Simulation summary

Formula & Space group & System & Theory & Result & experiment \\
\hline
ordered In₀.₂₅Ga₀.₂₅Al₀.₅P & P4̄2m, #111 & - & PBEsol & density 3.499 g/cm³; mean distance to the nearest neighbour 2.392 Å; lattice constant a 5.571 Å; lattice constant c 5.542 Å; mean distance from the P site to its 4 nearest neighbours 2.409 Å & - \\
Pt₃Al & I4/mcm, #140 & - & PBEsol & density 17.47 g/cm³; mean distance to the nearest neighbour 2.618 Å; lattice constant a 5.457 Å; lattice constant c 7.818 Å; mean distance from the Al site to its 12 nearest neighbours 2.744 Å & Pt3Al (phase not stated): density = 17.453 g/cm³ (X-ray) \\
BN & P6̄m2, #187 & starting model isostructural with WC & rev-vdW-DF2 & density 3.479 g/cm³; mean distance to the nearest neighbour 1.813 Å; lattice constant a 2.474 Å; lattice constant c 2.234 Å; shortest distance from B to another atom 1.813 Å & BN (cubic (borazon), F-43m): density = 3.45 g/cm³ (single crystal) \\
CsYTe₂ & R3̄m, #166 & - & PBEsol & density 5.246 g/cm³; mean distance to the nearest neighbour 3.241 Å; lattice constant a 4.461 Å; lattice constant c 26.29 Å; mean distance from the Cs site to its 6 nearest neighbours 3.728 Å & - \\
TaSiC₂ & P3m1, #156 & - & r2SCAN & density 7.891 g/cm³; mean distance to the nearest neighbour 1.960 Å; lattice constant a 3.224 Å; lattice constant c 10.90 Å; mean distance from the Ta site to its 4 nearest neighbours 2.066 Å & - \\
VCr₃ & Fm3̄m, #225 & - & PBEsol & density 7.472 g/cm³; mean distance to the nearest neighbour 2.463 Å; lattice constant a 5.687 Å; mean distance from V to its 8 nearest neighbours 2.463 Å; mean distance from Cr to its 8 nearest neighbours 2.463 Å & - \\
K2O6BrCl & R3m & - & r2SCAN & density 2.925 g/cm³; mean distance to the nearest neighbour 1.843 Å; lattice constant a 5.863 Å; mean distance from Cl to its 3 nearest neighbours 1.497 Å & - \\
VFe2Ga & Fm-3m & - & PBEsol & density 8.582 g/cm³; mean distance to the nearest neighbour 2.444 Å; lattice constant a 5.645 Å; mean distance from the Ga site to its 8 nearest neighbours 2.444 Å & a = 5.782 Å (L2_1) \\